Relaxed structures from a DFT study of In on Cd's site at the Te core of the 30° Shockley partial in CdTe (F-43m)

They can include metastable forms and reference structures, such as a clean host or a free molecule. Learned potentials proposed many of the starting structures, and made any amorphous part.

The defect in the dipole's cell (Cd287InTe288, charge +2, net moment 1 μB), relaxed in r2SCAN:
576
Lattice="24.8616 -22.7179 1.0841 23.4425 22.7179 -1.3517 0 0 18.5481" pbc="T T T"
Te 14.404 10.817 -0.655
Cd 33.175 11.841 -0.672
Te 30.515 10.871 -0.556
Te 19.804 7.05 -0.478
Te 27.886 7.076 -0.454
Cd 30.543 8.044 -0.531
Te 22.47 10.836 -0.484
Cd 17.089 11.76 -0.544
Cd 25.147 11.788 -0.489
Te 17.119 14.618 -0.546
Te 25.162 14.629 -0.465
Cd 19.811 15.552 -0.471
Cd 27.836 15.59 -0.512
Cd 27.962 4.246 -0.356
Cd 22.486 7.994 -0.442
Te 19.872 18.403 -0.391
Te 27.881 18.428 -0.426
Cd 22.563 19.369 -0.375
Te 30.872 -0.516 -0.129
Cd 25.528 0.461 -0.137
Cd 33.483 0.507 -0.13
Cd 17.491 0.434 -0.01
Cd 31.101 -3.354 0.111
Cd 23.036 -3.322 0.058
Te 36.621 -4.211 0.207
Te 33.916 -8.046 0.25
Cd 36.597 -7.094 0.329
Cd 15.089 -3.37 0.375
Cd 12.415 -7.172 0.582
Cd 39.33 -3.384 0.609
Te 9.727 -8.054 0.724
Te 12.433 -4.352 0.68
Cd 7.113 -3.328 0.845
Te 47.584 -0.504 0.849
Te 39.599 -0.507 0.909
Cd 44.936 0.468 0.913
Te 7.208 -0.485 1.002
Cd 4.565 0.504 1.093
In 12.769 0.307 1.214
Te 4.871 3.326 1.336
Cd 39.955 4.37 1.322
Cd 7.577 4.262 1.384
Te 39.93 7.172 1.404
Te 13.041 3.156 1.535
Te 7.657 7.1 1.466
Cd 37.235 0.75 1.568
Te 37.254 3.506 1.637
Cd 10.374 7.957 1.617
Cd 34.536 8.103 1.622
Te 34.532 10.915 1.634
Cd 13.063 11.789 1.65
Te 15.729 6.962 1.747
Cd 15.816 4.093 1.824
Te 31.898 7.099 1.784
Cd 18.413 7.944 1.832
Te 18.426 10.801 1.779
Te 26.496 10.85 1.827
Cd 21.11 11.755 1.832
Cd 29.165 11.804 1.768
Te 21.141 14.605 1.847
Te 29.165 14.637 1.799
Te 21.27 3.291 1.945
Cd 31.937 4.279 1.87
Te 23.857 7.069 1.878
Cd 26.528 8.015 1.862
Cd 23.821 15.564 1.856
Te 23.878 18.409 1.937
Cd 26.555 19.382 1.899
Te 29.31 3.281 1.97
Cd 23.941 4.234 1.976
Te 26.869 -0.499 2.197
Te 34.869 -0.507 2.2
Cd 21.539 0.469 2.177
Cd 29.52 0.457 2.177
Te 18.898 -0.505 2.254
Cd 24.397 -18.445 2.443
Te 24.384 -4.263 2.387
Te 32.495 -4.271 2.445
Cd 19.04 -3.334 2.436
Cd 27.056 -3.332 2.377
Te 21.715 -19.423 2.513
Te 24.471 -15.61 2.528
Cd 27.154 -14.657 2.505
Te 27.176 -11.818 2.527
Te 21.784 -8.034 2.544
Te 29.851 -8.041 2.5
Cd 24.459 -7.099 2.486
Cd 35.184 -3.375 2.489
Cd 19.176 -14.625 2.62
Te 35.249 -11.895 2.645
Cd 21.825 -10.864 2.568
Cd 29.861 -10.888 2.55
Cd 32.538 -7.131 2.557
Te 19.146 -11.805 2.664
Te 37.943 -8.06 2.661
Cd 16.444 -7.145 2.668
Te 16.411 -4.329 2.657
Cd 13.783 -10.923 2.824
Te 13.781 -8.109 2.865
Cd 40.64 -7.158 2.854
Te 40.695 -4.293 2.926
Cd 11.099 -3.434 3.004
Cd 43.408 -3.37 3.015
Cd 8.392 -7.127 3.059
Te 8.407 -4.299 3.152
Te 43.597 -0.521 3.225
Cd 40.985 0.51 3.237
Cd 8.546 0.467 3.306
Te 11.178 -0.608 3.366
Te 3.243 -0.491 3.39
Cd 0.594 0.481 3.449
Te 41.186 3.314 3.626
Te 8.947 3.27 3.685
Cd 38.592 8.104 3.739
Cd 11.706 4.027 3.931
Te 11.723 6.921 3.918
Te 35.904 7.203 3.934
Cd 35.859 4.407 3.969
Te 14.4 10.812 3.976
Cd 33.171 11.826 3.962
Cd 14.388 7.948 4.05
Cd 30.54 8.035 4.106
Te 30.511 10.862 4.081
Cd 17.087 11.757 4.09
Cd 25.149 11.787 4.147
Te 17.118 14.616 4.089
Cd 27.833 15.586 4.122
Te 17.213 3.229 4.176
Te 33.288 3.312 4.197
Cd 19.88 4.209 4.246
Te 19.812 7.052 4.155
Te 27.882 7.072 4.182
Cd 22.493 7.995 4.192
Te 22.472 10.837 4.151
Te 25.159 14.627 4.17
Cd 19.81 15.551 4.166
Te 19.875 18.402 4.247
Te 27.872 18.423 4.205
Te 14.844 -0.546 4.342
Te 25.302 3.287 4.305
Cd 27.958 4.242 4.281
Cd 22.567 19.368 4.266
Te 22.863 -0.489 4.516
Te 30.874 -0.514 4.511
Cd 17.459 0.378 4.541
Cd 25.52 0.46 4.505
Cd 33.486 0.508 4.508
Cd 28.401 -18.44 4.742
Te 28.423 -4.268 4.707
Cd 31.102 -3.352 4.748
Cd 23.035 -3.32 4.703
Te 25.712 -19.407 4.757
Cd 20.429 -18.438 4.841
Te 28.487 -15.603 4.822
Cd 25.833 -10.877 4.845
Te 25.808 -8.038 4.808
Cd 28.487 -7.111 4.811
Te 20.373 -4.264 4.775
Te 36.619 -4.215 4.842
Te 20.471 -15.61 4.932
Cd 23.151 -14.653 4.853
Cd 31.18 -14.674 4.869
Te 23.154 -11.819 4.884
Te 31.215 -11.827 4.871
Te 33.915 -8.055 4.882
Cd 20.441 -7.093 4.868
Cd 15.057 -3.261 4.949
Cd 17.806 -10.878 4.995
Cd 33.912 -10.919 4.951
Te 17.776 -8.056 4.995
Cd 36.596 -7.098 4.963
Te 15.123 -11.8 5.155
Cd 12.435 -7.226 5.198
Cd 39.328 -3.387 5.246
Te 12.465 -4.422 5.252
Te 9.732 -8.073 5.358
Cd 7.095 -3.312 5.479
Te 39.595 -0.509 5.548
Te 47.591 -0.505 5.502
Te 7.204 -0.476 5.616
Cd 44.942 0.465 5.557
Cd 4.562 0.505 5.704
Te 4.89 3.325 5.966
Cd 7.611 4.23 6.012
Cd 39.955 4.372 5.962
Te 39.931 7.174 6.046
Te 7.67 7.077 6.093
Cd 37.235 0.754 6.209
Cd 10.389 7.942 6.22
Te 13.171 3.218 6.285
Te 37.254 3.508 6.277
Cd 34.539 8.116 6.262
Te 34.533 10.929 6.276
Cd 13.064 11.791 6.282
Te 15.779 7.063 6.386
Te 31.901 7.106 6.423
Te 18.448 10.844 6.416
Cd 29.166 11.801 6.405
Te 29.159 14.634 6.433
Cd 15.842 4.219 6.452
Cd 31.937 4.285 6.508
Te 23.859 7.069 6.516
Cd 18.467 7.996 6.469
Cd 26.53 8.015 6.5
Te 26.497 10.85 6.464
Cd 21.134 11.78 6.469
Te 21.154 14.626 6.484
Cd 23.837 15.577 6.495
Cd 26.575 19.39 6.539
Te 21.269 3.295 6.584
Te 29.31 3.286 6.607
Cd 23.942 4.233 6.613
Te 23.895 18.419 6.577
Cd 13.698 0.418 6.675
Te 26.869 -0.496 6.835
Te 34.87 -0.506 6.839
Cd 21.503 0.47 6.814
Cd 29.521 0.461 6.815
Te 18.848 -0.489 6.874
Te 24.387 -4.261 7.028
Cd 27.058 -3.329 7.017
Te 11.076 -0.646 6.951
Cd 24.397 -18.446 7.081
Cd 27.152 -14.658 7.142
Te 29.852 -8.038 7.134
Cd 24.462 -7.096 7.126
Te 32.496 -4.269 7.08
Cd 35.186 -3.374 7.125
Cd 19.023 -3.314 7.089
Te 21.716 -19.425 7.15
Te 24.471 -15.612 7.165
Te 27.177 -11.818 7.163
Cd 21.827 -10.863 7.208
Cd 29.86 -10.884 7.179
Te 21.788 -8.033 7.185
Cd 32.539 -7.128 7.186
Te 16.372 -4.283 7.246
Cd 19.177 -14.625 7.262
Te 35.254 -11.905 7.268
Te 19.15 -11.805 7.308
Te 37.944 -8.058 7.295
Cd 16.416 -7.108 7.303
Cd 13.773 -10.87 7.488
Cd 40.641 -7.157 7.489
Cd 11.068 -3.408 7.503
Te 13.75 -8.05 7.554
Te 40.697 -4.291 7.562
Cd 8.385 -7.138 7.682
Cd 43.411 -3.37 7.652
Te 8.396 -4.312 7.768
Te 43.597 -0.521 7.865
Cd 8.66 0.503 7.899
Cd 40.986 0.51 7.873
Te 3.287 -0.485 8.035
Cd 0.631 0.477 8.092
Te 9.006 3.298 8.324
Te 41.189 3.314 8.263
Cd 38.591 8.114 8.376
Cd 11.761 4.132 8.56
Cd 35.858 4.414 8.608
Te 11.727 7.004 8.565
Te 35.905 7.211 8.573
Te 14.41 10.846 8.617
Cd 33.183 11.861 8.602
Cd 14.403 7.985 8.693
Cd 30.546 8.053 8.744
Te 30.523 10.881 8.719
Cd 17.098 11.778 8.73
Te 17.126 14.634 8.728
Te 17.224 3.292 8.811
Te 33.288 3.316 8.834
Te 19.831 7.072 8.797
Te 27.89 7.081 8.82
Cd 22.511 8.009 8.833
Te 22.486 10.851 8.79
Cd 25.163 11.801 8.787
Te 25.177 14.641 8.809
Cd 19.819 15.562 8.804
Cd 27.851 15.605 8.762
Te 27.905 18.444 8.846
Te 25.305 3.292 8.943
Cd 19.906 4.229 8.894
Cd 27.961 4.25 8.918
Te 19.883 18.411 8.885
Cd 22.577 19.372 8.903
Te 14.835 -0.517 9.131
Te 22.854 -0.484 9.143
Te 30.874 -0.513 9.149
Cd 25.514 0.464 9.139
Cd 33.485 0.512 9.146
Cd 17.489 0.472 9.171
Te 28.426 -4.267 9.345
Cd 23.03 -3.314 9.338
Te 25.721 -19.409 9.389
Cd 28.41 -18.445 9.368
Te 25.813 -8.038 9.446
Cd 28.491 -7.11 9.448
Te 20.365 -4.259 9.41
Cd 31.105 -3.351 9.385
Cd 20.431 -18.439 9.478
Te 28.493 -15.605 9.453
Cd 23.155 -14.653 9.491
Cd 31.183 -14.666 9.479
Te 23.159 -11.819 9.521
Te 31.217 -11.82 9.496
Cd 25.837 -10.876 9.482
Te 33.918 -8.046 9.512
Cd 20.438 -7.09 9.502
Te 36.622 -4.212 9.479
Cd 15.009 -3.334 9.543
Te 20.476 -15.612 9.57
Cd 17.806 -10.858 9.629
Cd 33.913 -10.909 9.566
Te 17.768 -8.034 9.62
Cd 36.6 -7.094 9.598
Te 15.127 -11.788 9.792
Cd 12.386 -7.033 9.851
Te 12.331 -4.197 9.909
Cd 39.331 -3.385 9.882
Te 9.732 -8.033 9.998
Cd 7.14 -3.309 10.113
Te 47.601 -0.502 10.134
Te 7.347 -0.464 10.226
Te 39.595 -0.507 10.184
Cd 44.95 0.466 10.191
Cd 4.677 0.492 10.325
Te 4.901 3.324 10.591
Cd 7.602 4.271 10.607
Cd 39.957 4.373 10.597
Te 7.663 7.114 10.715
Te 39.935 7.176 10.677
Cd 37.235 0.756 10.844
Cd 10.366 8.015 10.844
Te 13.145 3.251 10.936
Te 37.256 3.511 10.912
Cd 34.541 8.129 10.899
Te 34.535 10.944 10.913
Cd 13.072 11.81 10.925
Te 15.779 7.068 11.026
Cd 29.177 11.824 11.042
Cd 15.824 4.219 11.097
Cd 31.938 4.291 11.144
Te 31.904 7.114 11.06
Cd 18.466 8.002 11.105
Cd 26.538 8.026 11.138
Te 18.453 10.851 11.054
Te 26.509 10.862 11.103
Cd 21.138 11.786 11.106
Te 21.162 14.632 11.122
Te 29.179 14.658 11.075
Cd 23.844 15.584 11.131
Te 21.278 3.3 11.229
Te 29.311 3.289 11.244
Te 23.869 7.077 11.158
Te 23.908 18.427 11.213
Cd 26.588 19.403 11.175
Cd 23.949 4.24 11.254
Cd 13.534 0.444 11.417
Cd 21.5 0.469 11.444
Te 18.838 -0.474 11.5
Te 26.864 -0.494 11.469
Te 34.871 -0.505 11.475
Cd 29.516 0.463 11.451
Cd 24.405 -18.448 11.713
Te 24.384 -4.259 11.661
Te 32.499 -4.27 11.717
Cd 19 -3.304 11.709
Cd 27.056 -3.327 11.653
Te 21.723 -19.424 11.785
Te 24.478 -15.613 11.8
Cd 27.16 -14.658 11.774
Te 27.184 -11.819 11.798
Cd 21.83 -10.861 11.843
Cd 29.868 -10.886 11.813
Te 21.788 -8.031 11.817
Te 29.857 -8.039 11.77
Cd 24.463 -7.094 11.761
Cd 32.544 -7.13 11.822
Cd 35.188 -3.373 11.761
Cd 19.18 -14.62 11.895
Te 19.152 -11.8 11.937
Te 35.249 -11.848 11.903
Te 37.948 -8.041 11.935
Cd 16.416 -7.087 11.934
Te 16.342 -4.261 11.87
Cd 13.765 -10.826 12.103
Te 13.735 -8 12.148
Cd 40.646 -7.147 12.128
Te 40.701 -4.283 12.2
Cd 8.403 -7.092 12.329
Cd 43.415 -3.366 12.289
Cd 11.085 -3.258 12.323
Te 8.431 -4.26 12.428
Te 43.601 -0.518 12.498
Cd 40.988 0.51 12.507
Te 3.324 -0.472 12.641
Cd 8.571 0.578 12.579
Te 11.173 -0.458 12.709
Cd 0.659 0.476 12.712
Te 41.193 3.313 12.896
Te 8.944 3.374 12.95
Cd 38.59 8.121 13.001
Cd 11.691 4.234 13.159
Cd 35.859 4.416 13.242
Te 11.705 7.082 13.185
Te 35.906 7.213 13.206
Cd 33.179 11.862 13.242
Cd 14.405 7.989 13.333
Te 14.412 10.85 13.257
Te 17.233 3.298 13.444
Te 19.829 7.082 13.436
Cd 30.545 8.054 13.381
Te 22.486 10.854 13.427
Te 30.521 10.883 13.357
Cd 17.101 11.779 13.369
Cd 25.163 11.803 13.423
Te 17.128 14.635 13.366
Te 25.176 14.643 13.447
Cd 19.821 15.563 13.441
Cd 27.85 15.608 13.401
Te 33.289 3.317 13.468
Cd 19.912 4.245 13.534
Te 27.889 7.082 13.459
Cd 22.511 8.014 13.471
Te 19.885 18.413 13.521
Te 27.899 18.447 13.488
Cd 22.578 19.376 13.536
Te 25.306 3.292 13.584
Cd 27.962 4.25 13.556
Te 14.942 -0.495 13.79
Te 22.844 -0.482 13.78
Te 30.875 -0.514 13.781
Cd 25.506 0.462 13.774
Cd 33.485 0.512 13.78
Cd 17.573 0.499 13.856
Te 25.725 -19.409 14.024
Cd 28.413 -18.446 13.994
Te 20.355 -4.254 14.027
Te 28.426 -4.269 13.979
Cd 31.106 -3.354 14.021
Cd 23.022 -3.313 13.968
Cd 20.436 -18.439 14.112
Te 28.496 -15.606 14.088
Cd 23.159 -14.655 14.124
Cd 31.184 -14.661 14.118
Te 31.217 -11.815 14.138
Cd 25.842 -10.878 14.117
Te 25.815 -8.039 14.08
Cd 20.435 -7.085 14.131
Cd 28.494 -7.113 14.084
Te 36.622 -4.207 14.117
Te 20.479 -15.611 14.202
Te 23.163 -11.821 14.155
Cd 33.91 -10.898 14.219
Te 17.766 -8.035 14.242
Te 33.917 -8.036 14.156
Cd 36.601 -7.09 14.24
Cd 15.034 -3.293 14.214
Cd 17.805 -10.859 14.258
Te 15.122 -11.78 14.4
Cd 12.413 -7.096 14.506
Cd 39.331 -3.382 14.52
Te 9.737 -8.032 14.638
Te 12.397 -4.27 14.609
Cd 7.125 -3.288 14.757
Te 39.596 -0.505 14.82
Te 47.609 -0.498 14.754
Cd 44.956 0.467 14.822
Te 7.27 -0.445 14.899
Cd 4.61 0.499 14.994
Cd 12.615 0.399 15.145
Te 4.868 3.33 15.238
Cd 39.957 4.37 15.228
Cd 7.56 4.289 15.254
Te 39.934 7.173 15.301
Te 7.652 7.125 15.366
Cd 37.233 0.754 15.475
Te 13.033 3.229 15.477
Te 37.255 3.508 15.545
Cd 10.359 8.01 15.505
Cd 34.539 8.119 15.535
Te 34.535 10.933 15.547
Cd 13.07 11.803 15.566
Cd 15.761 4.124 15.715
Te 15.746 6.996 15.658
Te 31.902 7.108 15.695
Cd 18.428 7.965 15.743
Te 18.437 10.821 15.691
Te 26.505 10.86 15.741
Cd 21.12 11.768 15.743
Cd 29.173 11.822 15.68
Te 29.179 14.657 15.712
Cd 31.938 4.286 15.78
Te 23.862 7.073 15.796
Cd 26.533 8.023 15.776
Te 21.15 14.617 15.759
Cd 23.831 15.574 15.768
Cd 26.569 19.393 15.814
Te 21.275 3.292 15.866
Te 29.312 3.285 15.881
Cd 23.946 4.237 15.893
Te 23.891 18.418 15.851
Te 26.868 -0.498 16.099
Te 34.869 -0.506 16.111
Cd 21.51 0.463 16.099
Cd 29.519 0.459 16.084
Te 18.855 -0.484 16.188
Cd 24.408 -18.448 16.35
Te 24.382 -4.262 16.289
Cd 19.016 -3.317 16.348
Cd 27.055 -3.331 16.285
Te 21.724 -19.423 16.423
Te 24.478 -15.613 16.438
Cd 27.162 -14.661 16.41
Te 27.182 -11.821 16.437
Te 21.786 -8.033 16.444
Te 29.855 -8.041 16.41
Cd 24.461 -7.097 16.393
Te 32.497 -4.27 16.356
Cd 35.186 -3.373 16.4
Cd 19.18 -14.624 16.527
Cd 21.829 -10.863 16.474
Cd 29.867 -10.888 16.457
Cd 32.541 -7.13 16.468
Te 16.368 -4.281 16.522
Te 35.246 -11.851 16.553
Te 19.151 -11.804 16.565
Te 37.946 -8.047 16.574
Cd 16.433 -7.101 16.571
Cd 13.777 -10.875 16.739
Te 13.766 -8.057 16.79
Cd 40.644 -7.151 16.766
Te 40.699 -4.286 16.837
Cd 43.412 -3.366 16.923
Cd 8.404 -7.091 16.966
Cd 11.117 -3.317 16.975
Te 8.437 -4.258 17.06
Te 43.6 -0.517 17.128
Cd 40.987 0.514 17.143
Te 3.276 -0.481 17.299
Cd 8.51 0.534 17.256
Te 11.147 -0.476 17.385
Cd 0.62 0.479 17.357
Te 41.189 3.317 17.533
Te 8.893 3.336 17.589
Cd 38.596 8.09 17.637
Cd 11.63 4.166 17.747
Te 11.698 7.019 17.829
Te 35.905 7.201 17.841
Cd 35.858 4.405 17.878
Cd 14.395 7.952 17.961
Te 17.196 3.237 18.065
Te 33.287 3.311 18.105
Te 25.308 3.288 18.219
Cd 19.875 4.208 18.161
Te 14.91 -0.645 18.264
Te 22.873 -0.491 18.418
Cd 28.402 -18.44 18.648
Te 28.421 -4.271 18.615
Te 25.714 -19.408 18.668
Cd 20.433 -18.438 18.748
Te 28.489 -15.602 18.733
Te 25.808 -8.039 18.717
Cd 28.488 -7.114 18.722
Te 20.374 -4.27 18.663
Te 20.474 -15.609 18.839
Cd 23.155 -14.653 18.76
Cd 31.179 -14.665 18.776
Te 23.155 -11.819 18.792
Te 31.214 -11.819 18.784
Cd 25.836 -10.879 18.754
Cd 20.444 -7.099 18.769
Cd 17.81 -10.875 18.893
Cd 33.91 -10.909 18.872
Te 17.778 -8.053 18.88
Te 15.134 -11.815 19.036
